Ca3PbGe2O8 (space group C2)
functional: SevenNet-0 (machine-learned potential)
elastic Debye temperature: 353.8 K

Cu4CoSn2S7 (space group C2)
functional: DFT (r2SCAN)
remark: not the ground state
elastic Debye temperature: 320.2 K

SnBiSe3 (space group P21/m)
functional: DFT (PBEsol)
elastic Debye temperature: 148.9 K

TiRhPtCu intermetallic (space group P-1, #2)
functional: DFT (PBEsol)
elastic Debye temperature: 408.2 K

nickel niobium oxide NiNbO₄ (space group I4₁md, #109)
functional: DFT (PBEsol)
elastic Debye temperature: 585.6 K

TiNi₃Al₆ intermetallic (space group Amm2, #38)
functional: MEAM (force field)
elastic Debye temperature: 463.5 K

ordered Fe₃Al₀.₅Ga₀.₅Si₂ (space group P6/mmm, #191)
functional: PET-OMat-S (machine-learned potential)
elastic Debye temperature: 589.0 K

Co₂ScLaGeSi (space group Imm2, #44)
functional: DFT (r2SCAN)
elastic Debye temperature: 326.1 K

Pt₄NiAlCo₄ intermetallic (space group Cmmm, #65)
functional: EAM (force field)
elastic Debye temperature: 287.6 K

Ta5Mo (space group Cmmm)
functional: PET-OMAD-S (machine-learned potential)
elastic Debye temperature: 183.7 K

La₃Au₂ intermetallic (space group Fmmm, #69)
functional: hybrid DFT (HSE06)
elastic Debye temperature: 163.2 K

Zn₃Be₂SSe₄ (space group Imm2, #44)
functional: PET-OMat-S (machine-learned potential)
elastic Debye temperature: 342.9 K